Simulation summary

1. LiCaCl3 (R3c, No. 161): HSE06 hole mass (harmonic mean over directions) 1.323 m_e, shear modulus (Hill average) 12.45 GPa, Young's modulus (Hill average) 31.67 GPa, elastic constant C11 43.80 GPa, elastic constant C12 18.87 GPa, elastic constant C13 12.96 GPa
2. ZnTiO3 (Cmc2_1, No. 36): PBEsol+U hole mass (harmonic mean over directions) 1.919 m_e